Task: estimate the DFT-r2SCAN result for Al2PAs (space group #6).
Answer: lattice constant a 6.825 Å, lattice constant b 3.941 Å, lattice constant c 9.649 Å, density 3.068 g/cm³, mean distance to the nearest neighbour 2.392 Å and β of the conventional cell 90.02 °

Task: estimate the DFT-PBEsol result for LaY3N4 (space group #65).
Answer: lattice constant a 7.029 Å, lattice constant b 9.922 Å and lattice constant c 3.503 Å

Q: What does DFT-PBE give for PbCdTe2 (space group #31)?
A: The lattice constant a is 4.678 Å, the lattice constant b is 12.16 Å, the lattice constant c is 4.899 Å, the density is 6.850 g/cm³, the mean distance to the nearest neighbour is 2.950 Å and the shortest distance between two atoms is 2.850 Å.

Q: What does DFT-r2SCAN give for a Sb-on-Ge substitution (site 2 of 4) in Si8CGe7 (space group #38) (x_Sb = 14.3%)?
A: The lattice constant a is 3.899 Å, the lattice constant b is 15.29 Å, the lattice constant c is 10.85 Å, the mean distance from the doped site to its 4 nearest neighbours is 2.559 Å and the change in volume per atom is 2.927 %.